La2Cu2O5 (Pbam) by r²SCAN -> valence-band separation E<sub>v1</sub> − E<sub>v2</sub> within the VBM spin channel 0.00 eV
trigonal AcPuZrO<sub>6</sub> (P-31c) by r²SCAN -> valence-band separation E<sub>v1</sub> − E<sub>v2</sub> within the VBM spin channel 0.00 eV
monoclinic NiAsO<sub>4</sub>·H<sub>2</sub>O (C2/c) by r²SCAN+U -> valence-band separation E<sub>v1</sub> − E<sub>v2</sub> within the VBM spin channel 0.22 eV
hexagonal Sr<sub>5</sub>O(AsO<sub>4</sub>)<sub>3</sub> (P6<sub>3</sub>/m) by r²SCAN -> valence-band separation E<sub>v1</sub> − E<sub>v2</sub> within the VBM spin channel 0.00 eV
monoclinic KMnCrSe<sub>3</sub> (P2<sub>1</sub>/m) by r²SCAN -> valence-band separation E<sub>v1</sub> − E<sub>v2</sub> within the VBM spin channel 0.17 eV
tetragonal Ra<sub>2</sub>Fe<sub>2</sub>O<sub>5</sub> (P4/mmm) by r²SCAN+U -> valence-band separation E<sub>v1</sub> − E<sub>v2</sub> within the VBM spin channel 0.00 eV
trigonal CoN<sub>2</sub>F<sub>2</sub> (P-3m1) by r²SCAN+rVV10 -> valence-band separation E<sub>v1</sub> − E<sub>v2</sub> within the VBM spin channel 0.00 eV
monoclinic Ni(IO<sub>3</sub>)<sub>2</sub>·4H<sub>2</sub>O (P2<sub>1</sub>/c) by r²SCAN+rVV10 -> valence-band separation E<sub>v1</sub> − E<sub>v2</sub> within the VBM spin channel 0.00 eV, ΔE to VB top of opposite spin 0.14 eV